Simulation summary

Crystal & Functional & Remark & Result \\
\hline
loss of one H atom from adsorbed AlH3 to the Al/Ir-terminated IrAl(110) surface, leaving AlH2* and H* & RPBE//rev-vdW-DF2 & a bond is so stretched that an adsorbate may be little more than its pieces & transition-state energy relative to the adsorbed reactant 0.12 eV \\
Rh(CH3CH(CH2)CH3)(PF3)2(ad) → Rh(PF3)2(ad) + CH3CH(CH2)CH3(ad) on RhAl(110) (Al/Rh termination) & rev-vdW-DF2 & this method missed its lab check & transition-state energy relative to the adsorbed reactant 0.50 eV \\
loss of one O atom from adsorbed CO2 to the Al/Sc-terminated Al3Sc(111) surface, leaving CO* and O* & rev-vdW-DF2 & this method missed its lab check & transition-state energy relative to the adsorbed reactant 0.34 eV; apparent activation barrier, referenced to the gas-phase reactant -0.89 eV \\
bond scission of adsorbed HCOO that gives CO2* and H* on copper (111) & r2SCAN+rVV10//rev-vdW-DF2 & the same calculation in rev-vdW-DF2 missed its lab check & transition-state energy relative to the adsorbed reactant 1.17 eV \\
loss of one I atom from adsorbed SiHI2 to the Ni/Si-terminated NiSi(111) surface, leaving SiHI* and I* & rev-vdW-DF2 & this method missed its lab check & transition-state energy relative to the adsorbed reactant 0.09 eV \\
CHNH* → CNH* + H* on the Al-terminated θ-CuAl2(001) surface & RPBE//rev-vdW-DF2 & - & transition-state energy relative to the adsorbed reactant 1.59 eV \\
reaction RuO(Cp)* → RuO* + (Cp)* on Ru(0001) & optB88-vdW//rev-vdW-DF2 & the same calculation in rev-vdW-DF2 missed its lab check; only an estimate, as no saddle converged & transition-state energy relative to the adsorbed reactant 0.82 eV \\
H atom transfer from adsorbed HCHO to the Si-terminated TaSi2(10-12) surface, leaving HCO* & optB88-vdW//rev-vdW-DF2 & the same calculation in rev-vdW-DF2 missed its lab check; the surface itself rearranges & transition-state energy relative to the adsorbed reactant 1.18 eV; apparent activation barrier, referenced to the gas-phase reactant -0.86 eV \\
CHCN* fragmentation step giving CH* + CN* on an Ni(111) slab & rev-vdW-DF2 & this method missed its lab check & transition-state energy relative to the adsorbed reactant 0.77 eV \\
the reaction Ti(CH3NCH2)(N(CH3)2)* → Ti(N(CH3)2)* + CH3NCH2* on Al-terminated γ-TiAl(110) & RPBE//rev-vdW-DF2 & may include the slab's own magnetism & transition-state energy relative to the adsorbed reactant 1.77 eV \\
elementary step SiClF* → SiF* + Cl* on the Si-terminated (011) surface of MnP-type RhSi (axes b < a < c) & r2SCAN+rVV10//rev-vdW-DF2 & the same calculation in rev-vdW-DF2 missed its lab check & transition-state energy relative to the adsorbed reactant 0.40 eV \\
bond scission of adsorbed CHCHO that gives C2H2* and O* on iridium (211) & rev-vdW-DF2 & this method missed its lab check & transition-state energy relative to the adsorbed reactant 0.95 eV \\
the reaction CH3OH* → CH3O* + H* on Rh(111) & optB88-vdW//rev-vdW-DF2 & the same calculation in rev-vdW-DF2 missed its lab check & transition-state energy relative to the adsorbed reactant 0.85 eV; apparent activation barrier, referenced to the gas-phase reactant 0.15 eV \\
CH2CC_ad → CHCC_ad + H_ad on TiSi2(021) (C49 phase, Si termination, axes b > c > a) & r2SCAN+rVV10//rev-vdW-DF2 & the same calculation in rev-vdW-DF2 missed its lab check & transition-state energy relative to the adsorbed reactant 0.95 eV \\
reaction MoH2(Cp)* → MoH(Cp)* + H* on Mo(321) & r2SCAN+rVV10//rev-vdW-DF2 & the same calculation in rev-vdW-DF2 missed its lab check; the barrier may be far too high, as the path may not begin at the reactant's lowest pose & transition-state energy relative to the adsorbed reactant 0.50 eV \\
SiF4(ads) → SiF3(ads) + F(ads) on Si-terminated PtSi(011) (axes b < a < c) & rev-vdW-DF2 & this method missed its lab check & transition-state energy relative to the adsorbed reactant 0.83 eV; apparent activation barrier, referenced to the gas-phase reactant 0.62 eV \\
H atom transfer from adsorbed CH2NCH to the Si-terminated CoSi2(111) surface, leaving CHNCH* & RPBE//rev-vdW-DF2 & - & transition-state energy relative to the adsorbed reactant 0.45 eV \\
CH3CH(CH2)NCHCNCCH2* decomposition to CH3CH(CH2)NCHCNC* + CH2* on an Ni-terminated δ-Ni2Si(100) slab with axes labelled so that b < a < c & optB88-vdW//rev-vdW-DF2 & the same calculation in rev-vdW-DF2 missed its lab check & transition-state energy relative to the adsorbed reactant 1.45 eV \\
N atom transfer from adsorbed CH3N to the Si-terminated NiSi2(111) surface, leaving CH3* & rev-vdW-DF2 & this method missed its lab check & transition-state energy relative to the adsorbed reactant 2.06 eV \\
the reaction cyclo[CCHCHCHCHCH]* → cyclo[CCCHCHCHCH]* + H* on Si-terminated Mo3Si(110) & RPBE//rev-vdW-DF2 & - & transition-state energy relative to the adsorbed reactant 0.66 eV \\
reaction CoCp(CO)2* → CoCp(CO)* + CO* on Al/Co-terminated CoAl(110) & RPBE//rev-vdW-DF2 & the program warned about an electronic state; it probably has a faster way to split & transition-state energy relative to the adsorbed reactant 0.04 eV; apparent activation barrier, referenced to the gas-phase reactant -1.23 eV \\
the reaction C2* → 2 C* on Co(0001) & optB88-vdW//rev-vdW-DF2 & the same calculation in rev-vdW-DF2 missed its lab check & transition-state energy relative to the adsorbed reactant 1.49 eV \\
HCO* ⟶ CH* + O* dissociation on the mixed Ru/Si-terminated (110) facet of RuSi (CsCl type) & optB88-vdW//rev-vdW-DF2 & the same calculation in rev-vdW-DF2 missed its lab check & transition-state energy relative to the adsorbed reactant 0.96 eV \\
splitting of MoO(OH)Cl2* into MoOCl2* and OH* on the tetragonal MoSi2(112) surface with silicon as the outermost layer & rev-vdW-DF2 & this method missed its lab check & transition-state energy relative to the adsorbed reactant 0.12 eV \\